DFT results

NaSi (C2/c) by Boltzmann equation in r2SCAN => off-diagonal share of the lattice thermal conductivity at room temperature from r2SCAN Boltzmann transport 45.00 %, r2SCAN Boltzmann-transport lattice thermal conductivity anisotropy (highest/lowest direction) at room temperature 1.55, lattice thermal conductivity along the least conductive direction at room temperature (BTE, r2SCAN) 0.60 W m-1 K-1, mean relative phonon linewidth at room temperature (r2SCAN) 7.7 %, mean phonon thermal conductivity at room temperature calculated with the r2SCAN functional 0.73 W m-1 K-1
tetragonal Al4Ag8La (I4/mmm) by r2SCAN meta-GGA => root-mean-square Fermi speed ⟨v_F²⟩^(1/2) 6.28 10⁵ m/s, plasma frequency ω_p along a 4.38 eV, ω_p (E ∥ b) 4.38 eV, c-axis plasma frequency 4.80 eV